Computed values

1. SrYCuTe2Se (space group Cmcm): GW (G0W0 from r²SCAN) computed band gap 1.68 eV
2. PdNi$_{3}$Fe (space group No. 2): r²SCAN with spin–orbit coupling magnetocrystalline anisotropy energy per unit volume 0.45 MJ/m³, magnetocrystalline anisotropy energy 0.041 meV per magnetic atom, μ₀H_a 1.0 T, magnetic hardness parameter κ 0.68, upper bound on (BH)_max 239 kJ/m³
3. yttrium oxytelluride (space group No. 139), F at the O position (FO), Δμ at the growth limit of lowest defect ΔH$_{f}$: r²SCAN with HSE06 band edges (remark: further charges may be stable) E$_{form}$ (E$_{F}$ at midgap) -0.76 eV
4. HgCrSeO6 (space group C2): r2SCAN meta-GGA principal component of the electric field gradient at the mercury site -12.3 ×10²¹ V/m², Hg quadrupolar asymmetry parameter η$_{Q}$ 0.67, Hg quadrupolar coupling magnitude 115 MHz, frequency of the uppermost Hg NQR line 61.7 MHz
5. GaZnAuMg (space group No. 160), 197Au Mössbauer spectrum: r2SCAN meta-GGA Au quadrupole splitting 2.13 mm/s, principal component of the electric field gradient at the gold site 20.1 ×10²¹ V/m², Au quadrupolar asymmetry parameter η$_{Q}$ 0.00
6. SnSr$_{2}$S$_{3}$F$_{2}$ (space group No. 62), holes: r²SCAN with spin–orbit coupling S (300 K, doping 1e+18 cm⁻³) 610 μV/K, S (300 K, doping 1e+19 cm⁻³) 413 μV/K, S (300 K, doping 1e+20 cm⁻³) 228 μV/K, S (300 K, doping 1e+21 cm⁻³) 94 μV/K
7. Fm-3m HoTe(100) on R-3m Ge4As2Te7(0001): r²SCAN+rVV10 with HSE06 band edges (remark: this method failed a lab check: a barrier's change between two metals on one substrate; 4f levels left out) n-type Schottky barrier -0.18 eV
8. Fe$_{2}$YLaSi$_{2}$ (space group No. 99): r²SCAN with spin–orbit coupling magnetocrystalline anisotropy energy per unit volume 0.17 MJ/m³, magnetocrystalline anisotropy energy 0.063 meV per magnetic atom
9. ScNiRhPd (space group Pmmm): r²SCAN with spin–orbit coupling magnetocrystalline anisotropy energy per unit volume 0.22 MJ/m³, magnetocrystalline anisotropy energy 0.079 meV per magnetic atom, μ₀H_a 2.6 T, magnetic hardness parameter κ 2.47, upper bound on (BH)_max 9 kJ/m³
10. alpha-titanium nitride bromide, Fe at the Ti position (FeTi): HSE06 hybrid DFT charge-state transition level (2-/1-) referenced to the VBM 1.53 eV, charge-state transition level (2-/1-) under the CBM 0.07 eV
11. Pt$_{2}$RhSr$_{8}$ (space group No. 12): r2SCAN meta-GGA principal component of the electric field gradient at the platinum site -4.48 ×10²¹ V/m², Pt quadrupolar asymmetry parameter η$_{Q}$ 0.40
12. rhombohedral barium bismuthate, Cl at the O position (ClO): r²SCAN with HSE06 band edges (remark: further charges may be stable) charge-state transition level (1-/1+) referenced to the VBM 0.71 eV, charge-state transition level (1-/1+) under the CBM 0.05 eV